Calculated properties

r2SCAN+rVV10 run on NiAu (P4/nmm), (001) surface, 20.8 Å film finished: magnetic moment = 0.4 μ_B/atom
MACE-MPA-0 (machine-learned potential) run on CaFeSn3 (I4mm) finished: average volume per atom = 25 Å^3/atom
PBEsol run on WCrB (Pnma), (100) surface, 8.8 Å film finished: average DOS within approximately ±0.2 eV of the Fermi level = 0.725 states/eV per atom
r²SCAN run on Hf3ZrTiN5 (#160), point defect C_N (site 2 of 5), 1 of 20 replaced finished: average DOS within approximately ±0.4 eV of the Fermi level = 0.318 states/eV per atom
LDA run on Ni5Cu3In4 (#10), point defect Al_In (next to 3 Cu and 7 Ni), 1 of 8 replaced (remark: doubtful: it includes the strain energy of another functional's geometry) finished: substitution energy = -1.4 eV
MACE-MPA-0 (machine-learned potential) run on K2NiF4-type Ca2SiO4 (I4/mmm), (001) surface, 17.4 Å film finished: surface energy per unit area = 0.8 J m⁻²
MACE-MPA-0+D3(BJ) (machine-learned potential) run on β-lead dioxide, point defect Re_Pb, 1 of 8 replaced finished: substitution energy = -3.3 eV
HSE06+BSE run on Zn2Ge3O8 (#12), (100) surface, 4.8 Å thin film finished: binding energy E_b of the lowest-energy direct exciton = 1.603 eV, lowest dipole-allowed exciton energy = 3.331 eV
PBEsol run on CoGa2 (Cmcm), (001) surface, 6.9 Å film finished: average DOS within approximately ±0.2 eV of the Fermi level = 0.690 states/eV per atom
N12 run on ScZr7 (#71), (010) surface, 9.8 Å thin film (remark: doubtful: it includes the strain energy of another functional's geometry) finished: surface energy per unit area = 1.9 J m⁻²
PBEsol run on HfZrGe2 (#26), (110) surface, 9.4 Å thin film finished: surface energy per unit area = 2.0 J m⁻²
PBEsol run on Ca2Cu4Zn3Al (#115), neutral point defect Cu_Zn (4-fold site), 30-atom simulation cell, with respect to the elemental phases finished: ΔE_f = 0.4 eV